DFT results

compound; system; functional; remark; smaller of the two fluorine normal-mode frequencies transverse to the reaction path with the host immobilized [cm^-1]; F vib. freq. (fixed host, higher of 2 modes ⊥ to path) [cm^-1]
the transition state for diffusion of F into the Co/Si-terminated CoSi2(110) surface; 1.2 F atoms/nm², between its most stable site on the surface and that up to 2.15 Å deep; rev-vdW-DF2; -; 253; 505
transition state for diffusion of F into the Si/Ti-terminated C54-TiSi2(131) surface; axes a < b < c, the most weakly bound atom of an adsorbed layer of 9.5 F atoms/nm² (7 per cell), with the others left on the surface, between its most stable site on the surface and that up to 2.15 Å deep; rev-vdW-DF2; "rough, as the saddle is mainly a motion of other atoms; the saddle leads to a state with another adatom moved"; 307; 428